We ran r²SCAN ΔSCF on r²SCAN+rVV10 geometries on a Cr atom (bonded to 6 C, and to 3 Ru of the surface) of intact adsorbed Cr(CO)6 on Ru(0001), with a quarter layer of O in hcp hollows (2×2) (coverage 0.99 per nm²) (remark: its lab check passed, but had no case like this; its calibration, in a metal, may not carry over; at best metastable, as a reacted form is lower; less sure for a transition metal in a compound) and found that its E$_{B}$(Cr 2p3/2) (E$_{F}$ = 0, calibrated to one experimental line) is 574.45 eV.